Relaxed structures from a DFT study of the gas-phase ligand exchange PtH2(CH3)Cp + BH3 → PtH3Cp + BH2CH3

They can include metastable forms and fragments. Learned potentials proposed many of the starting structures.

The reactants' complex (1 B, 6 C, 13 H and 1 Pt atoms, singlet), relaxed in ωB97X-D3(BJ):
21
pbc="F F F"
Pt 0.37 0.31 -0.321
C -0.91 1.873 -0.743
H -0.494 2.834 -0.416
H -1.111 1.911 -1.823
H -1.843 1.69 -0.192
C 1.13 -1.694 -1.136
H 2.073 -1.766 -1.678
C 0.958 -1.842 0.26
H 1.739 -2.057 0.988
C -0.444 -1.668 0.559
H -0.892 -1.713 1.55
C -1.12 -1.407 -0.654
H -2.186 -1.212 -0.763
C -0.148 -1.371 -1.714
H -0.356 -1.228 -2.773
H 1.342 1.266 -1.049
H 0.959 1.312 0.791
B 0.266 1.15 2.113
H -0.936 1.116 2.094
H 0.751 2.252 2.253
H 0.851 0.244 2.652
